Calculated properties

With DFT-r2SCAN, we obtain for Cu3 I2 O4 Sr2 (space group I4/mmm) a formation enthalpy of -1.52 eV/atom.
With r²SCAN+rVV10, we obtain for Dy1 Fr2 I6 Li1 (space group Fm-3m) a formation enthalpy of -1.66 eV/atom.
Calculations on Ca1 Ir1 Mg1 Sn1 (space group Cmc21) with DFT-r2SCAN yield a formation enthalpy of -0.59 eV/atom.
Calculations on C27H28AsI2PPd (space group P1) with r²SCAN+rVV10 yield a formation enthalpy of -0.03 eV/atom.
Calculations on Be2PtBr8 (space group C2/m) with r²SCAN+rVV10 yield a formation enthalpy of -0.74 eV/atom.
With DFT-r2SCAN, we obtain for In5 La6 Sn1 (space group Immm) a formation enthalpy of -0.67 eV/atom.
With DFT-r2SCAN, we obtain for Na1 O6 Pu1 Sr2 (space group P21/c) a formation enthalpy of -2.79 eV/atom.
With DFT-r2SCAN, we obtain for Co1 La2 N1 Rh1 (space group P4/mmm) a formation enthalpy of -0.77 eV/atom.
With DFT-r2SCAN, we obtain for Ca1 O3 Zr1 (space group I4/mcm) a formation enthalpy of -3.52 eV/atom. Experimentally, Ca1 O3 Zr1 (Pnma) has a formation enthalpy of -1765.2 kJ/mol (298 K).
With DFT-r2SCAN, we obtain for Ce1 O12 Rb2 Te3 (space group R-3m) a formation enthalpy of -1.72 eV/atom.
With DFT-r2SCAN, we obtain for Bi1 Ca2 Ga1 O6 (space group P21/c) a formation enthalpy of -2.21 eV/atom.
Calculations on Cs3FeSe3 (space group Cmce) with r²SCAN+rVV10 yield a formation enthalpy of -1.17 eV/atom.
With DFT-r2SCAN, we obtain for Ba2 Ga2 Zn3 (space group C2/m) a formation enthalpy of -0.32 eV/atom.
With DFT-r2SCAN, we obtain for Fe4 In1 Ta1 (space group F-43m) a formation enthalpy of -0.01 eV/atom.
With DFT-r2SCAN, we obtain for La2 Sn1 Y1 (space group P4/mmm) a formation enthalpy of -0.51 eV/atom.
Calculations on Mg1 Ni1 P1 (space group P4/nmm) with DFT-r2SCAN yield a formation enthalpy of -0.64 eV/atom.
Calculations on AuAsF6 (space group Ia-3) with DFT-r2SCAN yield a formation enthalpy of -1.81 eV/atom.
With r²SCAN+U, we obtain for Ag1 K4 O12 Pu3 (space group C2/m) a formation enthalpy of -2.30 eV/atom.
With DFT-r2SCAN, we obtain for Ba1 Mo1 N4 Zr1 (space group P21/m) a formation enthalpy of -1.09 eV/atom.
With DFT-r2SCAN, we obtain for S4 V2 Zn1 (space group Ima2) a formation enthalpy of -1.14 eV/atom.
Calculations on CsFeScS3 (space group Cmcm) with DFT-r2SCAN yield a formation enthalpy of -1.54 eV/atom.
Calculations on Ti4AgZn (space group P4/mmm) with DFT-r2SCAN yield a formation enthalpy of -0.11 eV/atom.
With DFT-r2SCAN, we obtain for Au5 Cu1 Ga2 (space group Pbam) a formation enthalpy of -0.07 eV/atom.
With DFT-r2SCAN, we obtain for In1 La2 Ni2 (space group Cmmm) a formation enthalpy of -0.45 eV/atom.
Calculations on Ag2 Co1 Sc8 (space group C2/m) with DFT-r2SCAN yield a formation enthalpy of -0.15 eV/atom.
Calculations on Np1 O1 S1 (space group P4/nmm) with DFT-r2SCAN yield a formation enthalpy of -2.85 eV/atom.
Calculations on Al1 La4 Pd3 (space group Pmm2) with DFT-r2SCAN yield a formation enthalpy of -0.70 eV/atom.
With r²SCAN+rVV10, we obtain for Cs3UPu2S6 (space group C2/m) a formation enthalpy of -1.90 eV/atom.
Calculations on B24 La1 Sr3 (space group Cmmm) with DFT-r2SCAN yield a formation enthalpy of -0.56 eV/atom.
With r²SCAN+U+rVV10, we obtain for Tl2NiMn2O6 (space group R-3) a formation enthalpy of -1.46 eV/atom.
Calculations on Co1 Fe1 Pd4 (space group C2/m) with DFT-r2SCAN yield a formation enthalpy of -0.09 eV/atom.
Calculations on Cl3 I1 Tc1 (space group Cc) with r²SCAN+rVV10 yield a formation enthalpy of -0.82 eV/atom.